First-principles data

When a Ga atom (bonded to 4 O and 1 H; to 4 O without the defect; 1.80 Å from the defect) at interstitial H (charge -1; as H on metal; nearest metals Zn at 1.7 Å, Ga at 1.8 Å, Zn at 2.7 Å, Ga at 2.9 Å and Zn at 3.0 Å) in InGaZnO4 in the amorphous state is calculated with LAK on r2SCAN geometries (remark: such values missed their lab check; a learned potential made the glass; usually not the lowest form at this charge), the ⁷¹Ga quadrupolar coupling constant C_Q is 20.3 MHz.